palladium diselenide in Cmce
functional: r2SCAN+rVV10
remark: elastically unstable
elastic constant C11: 133 GPa
elastic constant C12: 57.5 GPa
elastic constant C13: 34.0 GPa
elastic constant C22: 115 GPa
elastic constant C23: 27.2 GPa
elastic constant C33: 42.6 GPa

Sr₆ScRu₂O₁₂ in C2/m
functional: r2SCAN meta-GGA
PDOS(EF) of strontium 4d orbitals per eV per atom of Sr: 0.046
PDOS(EF) of scandium 3d orbitals per eV per atom of Sc: 0.028
PDOS(EF) of ruthenium 4d orbitals per eV per atom of Ru: 1.62
PDOS(EF) of oxygen 2p orbitals per eV per atom of O: 0.13

Ir₂ZnIn₂ in C2/c
functional: r2SCAN meta-GGA
In quadrupolar coupling constant CQ (absolute value): 276 MHz
maximum indium nuclear quadrupole resonance (NQR) frequency: 45.0 MHz

Ti₂VIr in P4/mmm
functional: r2SCAN meta-GGA
absolute value of the spin moment μS at the V site (SOC included): 1.49 μ_B

ScHfFe₄ in F4̄3m
functional: r2SCAN meta-GGA
elastic constant C11: 232 GPa
elastic constant C12: 90.7 GPa
elastic constant C44: 96.4 GPa

ZnNi₉O₁₀ in P1̄
functional: r2SCAN+U
magnetization M: 0.10 μB/atom

Sr₃CuIrO₆ in C2/c
functional: r2SCAN meta-GGA
bulk modulus divided by modulus of rigidity: 2.07
longitudinal acoustic velocity: 5.20 km/s
transverse wave speed cT: 2.82 km/s
average sound speed v_avg: 3.14 km/s
Debye temperature TD: 390 K
amorphous limit of the lattice thermal conductivity: 1.0 W/m·K

AcAuGa6 in P4/mmm
functional: r2SCAN meta-GGA
calculated bandgap energy: 0.00 eV

CdBi₂ in C2/m
functional: r2SCAN+rVV10
electric field gradient (EFG) Vzz at cadmium nuclei: -2.42 ×10²¹ V/m²
Cd-site field-gradient asymmetry parameter: 0.35

Bi₁₂FeO₂₀ in I222
functional: r2SCAN+U
bulk modulus divided by modulus of rigidity: 2.03
longitudinal acoustic velocity: 3.32 km/s
transverse wave speed cT: 1.81 km/s
average sound speed v_avg: 2.02 km/s
Debye temperature TD: 238 K
amorphous limit of the lattice thermal conductivity: 0.61 W/m·K

KCoNp2S4 in Cmcm
functional: r2SCAN meta-GGA
calculated minimum direct band gap: 0.63 eV
bandgap calculated with spin–orbit coupling (SOC): 0.35 eV

TlCuO in I-4m2
functional: r2SCAN meta-GGA
E_hull: 16 meV per atom
cohesive energy: 3.52 eV atom⁻¹
density ρ: 8.28 g/cm³
formation energy per atom including spin-orbit coupling: -0.538 eV atom⁻¹